Calculated properties

formula & symmetry & case & functional & remark & result \\
\hline
CdI2-type vanadium ditelluride & - & under biaxial strain of +3% in the (0001) plane, other dimensions fixed & LDA+SOC & - & magnetic moment 0.27 μB per atom \\
Cd4Mg2S3Se2Te & Cm & - & HSE06 & - & shortest Se–neighbor distance in the first coordination shell 2.582 Å; longest Se–X distance (X = first-shell neighbor) 2.674 Å \\
NNbTi3 & Pm-3m & - & r2SCAN & - & ΔHf -0.83 eV/atom \\
Cd2GeSe4 & Aem2 & - & PBEsol & doubtful: it relaxed to a cell whose proportions differ from the given one's by over 8% & cell volume per atom 26.1 Å³ per atom \\
ordered Hf0.5Zr0.5O2 & P-4m2 & (001) biaxial strain, ε = -1.2% & rev-vdW-DF2 & doubtful & hole effective mass (harmonic mean over directions) 1.228 m_0 \\
Cu8Al & I4/mmm & - & GFN1-xTB (tight binding) & - & min. optical phonon freq. at Γ (imag. as negative) 29.92 cm^-1 \\
ordered K0.5Na0.5Sr0.5Ca0.5I3 & R3 & uniaxially strained by -2% along [11-20] & HSE06 & - & calculated minimum direct band gap 5.241 eV \\
AlHf2Zn & Pmmm & - & GAM & - & min. optical phonon freq. at Γ (imag. as negative) 94.58 cm^-1 \\
C10H12N2Se4 & P-1 & - & HSE06+D3(BJ) & - & calculated minimum direct band gap 3.381 eV; hole effective mass (harmonic mean over directions) 2.111 m_0 \\
Hg2SnS2Te & I4/mmm & at 3 GPa & PET-MAD-S 1.6 (machine-learned potential) & - & cell volume per atom 23.9 Å³ per atom \\
Cd2PbSeTe2 & P3m1 & - & r2SCAN & - & cell length a 4.526 Å; c-axis length 12.30 Å; D_calc 5.829 g/cc; average nearest-neighbor distance 2.829 Å \\
BaO3W & Pm-3m & fixed SrWO3 cell & r2SCAN & - & DOS near EF (about ±0.4 eV) 0.321 states/eV per atom \\
Ge2SeS3 & Pmc21 & - & LAK & doubtful: so small a gap may close between the k-points & strong-absorption onset (α = 10 μm⁻¹) 1.703 eV; reflectance at 589 nm 37.76 %; refractive index at 589 nm 3.886; optical extinction coefficient at a wavelength of 589 nm 1.050; refractive index at 193 nm 1.558; optical extinction coefficient at a wavelength of 193 nm 2.146 \\
AgCu4Ni2 & Imm2 & - & r2SCAN & - & ΔHf 0.11 eV/atom \\
L12 Pd3Sc & Pm-3m & - & v2-sregTM & - & calculated Eg 0.00 eV \\
ordered Cd0.5Hg0.5S0.5Se0.5 & R3m & - & Stillinger-Weber (force field) & - & incompressibility 59 GPa \\
ordered Hf0.5Zr0.5Se1.75Te0.25 & Pm & - & vdW-DF2 & doubtful: it includes the strain energy of another functional's geometry & ΔHf -1.24 eV/atom \\
vanadium monoselenide (VSe) & P63/mmc & (10-10) biaxial strain, ε = -2.4% & MACE-MPA-0 (machine-learned potential) & not the ground state & strain energy Es 2.816 meV per atom; mean in-plane stress σ∥ (positive = tensile) -1.071 GPa \\
GaN2NiTi4 & P-6m2 & -1.5% [1-100] uniaxial strain, lateral dimensions fixed & LDA & - & calculated Eg 0.00 eV \\
Ti3MoCo4 & R-3m & - & HSE06 & doubtful & calculated Eg 0.00 eV \\
AsFe2Ni9 & P4/mmm & at p = 2.5 GPa & r2SCAN & - & magnetic moment 0.97 μB per atom \\
ordered Ba0.5Sr0.5PbZnN2 & Amm2 & - & r2SCAN & - & cell volume per atom 19.8 Å³ per atom \\
copper metasilicate (CuSiO3) & R-3 & - & PBEsol & doubtful: the cell is unstable against strain in DFT & C11 370.1 GPa; C12 201.5 GPa; C13 118.3 GPa; C33 320.0 GPa; C44 -69.25 GPa \\
AuInNi2 & F-43m & - & LDA & - & calculated Eg 0.00 eV \\
GeMnVW & F-43m & - & MACE-MPA-0 (machine-learned potential) & not the ground state; without LO-TO splitting & top zone-centre optical mode 203 cm^-1 \\
F6K2NaZn & I4/m & - & PBEsol & - & min. optical phonon freq. at Γ (imag. as negative) 21.86 cm^-1 \\
PbSiGe6 & I-4 & -1.5% biaxial strain in the (110) plane & r2SCAN & - & out-of-plane strain normal to (110) 0.739 % \\
GaSSeTl & P63mc & - & SCAN0 & - & calculated Eg 1.76 eV \\
CCo2Sc & P6222 & - & SevenNet-0 (machine-learned potential) & - & min. optical phonon freq. at Γ (imag. as negative) 31.46 cm^-1 \\
ordered HfSi0.5Ge0.5O4 & Cmmm & - & r2SCAN & - & effective mass of electrons 0.44 m_0 \\
ordered NbSnS3.5Se0.5 & P3m1 & - & r2SCAN+rVV10 & doubtful: it includes the strain energy of another functional's geometry & ΔHf -0.71 eV/atom \\
Ag2Mo2O8Pb & R-3m & - & MACE-MPA-0 (machine-learned potential) & - & min. optical phonon freq. at Γ (imag. as negative) 22.08 cm^-1 \\